DFT results

the gas-phase ion-pair formation e⁻ + GeH3Br → GeH2Br⁺ + H⁻ + e⁻
functional: PBE0-D3(BJ)//ωB97X-D3(BJ)
remark: not checked against measurements
thermodynamic energy threshold E_thr at 0 K: 10.65 eV

isomerization of the cyclic adsorbate cyclo[CCCCH(O)CHCH]* to ring-opened CCHCHCH(O)CC* on Mo(321)
functional: RPBE//rev-vdW-DF2
remark: not checked against measurements
ΔE_rxn (species adsorbed separately): -0.49 eV

Zn and Ti co-doped wurtzite AlN (12.5% and 12.5% of cation sites, respectively), zero stress, one Al36Zn6Ti6N48 special quasirandom structure (SQS)
functional: HSE06
remark: the same calculation in r2SCAN+rVV10 missed its lab check
ordinary component of the high-frequency dielectric tensor, E ⊥ c: 4.75
ε_∞,∥: 5.04

formation of [In(C4H4NO2)(H2O)5]²⁺ from [In(H2O)6]³⁺ and C4H4NO2⁻ in aqueous solution with release of H2O, ligand, in any protonation state: succinimidate
functional: ωB97M-V/SMD//B3LYP-D4 with 12 explicit outer waters
remark: this method missed its lab check; the method's mean absolute error on like measurements is 1.8 log units; a structure keeps a stray imaginary mode
base-10 logarithm of the binding constant K at 25 °C: 9.1
standard-state reaction Gibbs free energy (25 °C): -52.2 kJ/mol